{"compound": "Al2SnO(BO3)2", "space_group": "R32", "method": "DFT-r2SCAN", "average Bader volume of Al [Å³]": 3.6, "average Bader volume of Sn [Å³]": 19.5, "average Bader volume of B [Å³]": 1.6, "average Bader volume of O [Å³]": 17.9}
{"compound": "C28H30N4O2S2", "space_group": "P-1, No. 2", "method": "r2SCAN+rVV10", "m* of holes at 17° from the normal to (001) [m₀]": 1.2, "m_h at 17° to [100] [m₀]": 13}
{"compound": "BaCo3V2O10H2", "space_group": "R-3m, No. 166", "method": "r2SCAN+U", "electron effective mass m_n* (density of states) [m₀]": 11, "conduction-band effective DOS at 300 K [cm⁻³]": 9.7e+20, "ΔE to next CB (same spin) [eV]": 0.00, "effective mass of holes [m₀]": 8.6, "valence-band density-of-states effective mass [m₀]": 7.8, "effective density of states for holes at T = 300 K [cm⁻³]": 5.5e+20}
{"compound": "LiKS", "space_group": "P4/nmm, No. 129", "method": "DFT-r2SCAN", "splitting of the top two valence bands [eV]": 0.00}
{"compound": "RbLi2I3O9", "space_group": "P2_1/c, No. 14", "method": "DFT-HSE06", "calculated bandgap energy [eV]": 5.28}
{"compound": "L12 PtPd3", "space_group": "Pm-3m, No. 221", "method": "DFT-r2SCAN", "palladium 4d density of states at the Fermi energy per eV per palladium atom": 1.25, "platinum 5d density of states at the Fermi energy per eV per platinum atom": 1.36}
{"compound": "SnNbY", "space_group": "P4/nmm, No. 129", "method": "DFT-r2SCAN", "ρλ along the worst axis [×10⁻¹⁶ Ω m²]": 46.7, "spin polarization of the current [%]": 28}
{"compound": "C15H15N3O5S", "space_group": "P-1, No. 2", "method": "r2SCAN+rVV10", "ΔH_f [eV atom⁻¹]": -0.31}
{"compound": "Sn2Rh8Ti", "space_group": "Immm, No. 71", "method": "DFT-r2SCAN", "density of states at the Fermi energy [per eV per atom]": 0.50}
{"compound": "Mo3W2V2", "space_group": "C2/m, No. 12", "method": "DFT-r2SCAN", "elastic stiffness C11 [GPa]": 397, "elastic stiffness C12 [GPa]": 216, "elastic stiffness C13 [GPa]": 180, "elastic stiffness C22 [GPa]": 413, "elastic stiffness C23 [GPa]": 173, "elastic stiffness C33 [GPa]": 446}
{"compound": "calcium tellurate (CaTeO4)", "space_group": "P2/c, No. 13", "method": "DFT-r2SCAN", "⟨q_Bader⟩(Ca) [e]": 1.65, "⟨q_Bader⟩(Te) [e]": 3.39, "⟨q_Bader⟩(O) [e]": -1.26}
{"compound": "InAuLa6", "space_group": "I4/mmm, No. 139", "method": "DFT-r2SCAN", "minimum lanthanum–gold bond distance d_min [Å]": 3.33, "minimum lanthanum–indium bond distance d_min [Å]": 3.33, "smallest lanthanum–lanthanum separation d_min [Å]": 3.37}
{"compound": "TaV2O6", "space_group": "P1", "method": "r2SCAN+U", "ratio of bulk modulus to shear modulus": 2.08, "longitudinal sound velocity v_L [km/s]": 6.49, "transverse wave speed c_T [km/s]": 3.51, "mean sound velocity v_m [km/s]": 3.92, "Debye characteristic temperature [K]": 518, "minimum lattice thermal conductivity [W/(m·K)]": 1.5}
{"compound": "Co3SbP4O16", "space_group": "Pm, No. 6", "method": "r2SCAN+U", "⟨q_Bader⟩(Co) [e]": 1.62, "⟨q_Bader⟩(Sb) [e]": 3.14, "⟨q_Bader⟩(P) [e]": 3.86, "⟨q_Bader⟩(O) [e]": -1.46}
{"compound": "Sc4CaSb5", "space_group": "Immm, No. 71", "method": "r2SCAN+rVV10", "interband contribution to ε_2 at 3 eV": 13, "interband contribution to ε_2 at 5 eV": 7.6}
{"compound": "Al2Ac2Ge", "space_group": "Cmcm, No. 63", "method": "DFT-r2SCAN", "density of states at the Fermi energy [per eV per atom]": 0.45}
{"compound": "Sn5MnSe6", "space_group": "C2/m, No. 12", "method": "r2SCAN+rVV10", "electron effective mass [m₀]": 0.21}
{"compound": "Ga4ZnTi5", "space_group": "P4/mmm, No. 123", "method": "DFT-r2SCAN", "free-carrier plasma frequency [eV]": 3.99, "root-mean-square Fermi velocity [×10⁵ m/s]": 4.33, "figure of merit ρ_0λ [×10⁻¹⁶ Ω m²]": 14.2, "lowest Drude plasma frequency [eV]": 2.58, "maximum plasma frequency [eV]": 4.53, "ρλ along the most favorable axis [×10⁻¹⁶ Ω m²]": 10.9}
{"compound": "RhTi2Ge2", "space_group": "C2/m, No. 12", "method": "DFT-r2SCAN", "titanium 3d density of states at the Fermi energy per eV per titanium atom": 1.22, "rhodium 4d density of states at the Fermi energy per eV per rhodium atom": 0.55, "germanium 4s density of states at the Fermi energy per eV per germanium atom": 0.010, "germanium 4p density of states at the Fermi energy per eV per germanium atom": 0.15}
{"compound": "Sn2Zn4Zr3", "space_group": "C2/m, No. 12", "method": "DFT-r2SCAN", "ΔH_f [eV atom⁻¹]": -0.40}
{"compound": "Al2VTi2", "space_group": "Amm2, No. 38", "method": "DFT-r2SCAN", "titanium 3d density of states at the Fermi energy per eV per titanium atom": 0.81, "vanadium 3d density of states at the Fermi energy per eV per vanadium atom": 0.67, "aluminum 3p density of states at the Fermi energy per eV per aluminum atom": 0.092}
{"compound": "Ti7Cr2O17", "space_group": "P-1, No. 2", "method": "r2SCAN+U shifted to the HSE06 gap", "threshold energy for direct absorption of 1 per micrometer [eV]": 3.06, "calculated onset energy in excess of the band gap E_g [eV]": 0.26, "threshold energy for direct absorption of 10 per micrometer [eV]": 3.97, "linear absorption coefficient (direct transitions, 589 nm) [per μm]": 0.00, "ideal solar cell efficiency for a 0.5 μm thick absorber with direct absorption only [%]": 3.9}
{"compound": "SrCuGaSi2", "space_group": "I-4m2", "method": "DFT-r2SCAN", "interband contribution to ε_2 at 0.5 eV": 55, "interband contribution to ε_2 at 0.75 eV": 25, "interband contribution to ε_2 at 1 eV": 13, "interband contribution to ε_2 at 1.25 eV": 11, "interband contribution to ε_2 at 1.5 eV": 14, "interband contribution to ε_2 at 2 eV": 18}
{"compound": "VLiK2Se4", "space_group": "Fddd, No. 70", "method": "r2SCAN+rVV10", "electron effective mass m_e* along the a direction [m₀]": 1.1, "electron effective mass along [001] [m₀]": 2.4, "electron effective mass along [010] [m₀]": 5.7}